First-principles data

| Formula | Symmetry | System | Theory | CBM effective mass [m_e] |
|---|---|---|---|---|
| Al2BN3 | No. 186 | - | PBEsol | 0.50 |
| LaInV2O8 | I-4m2 | on the lattice of LaYV2O8 | r2SCAN | 1.67 |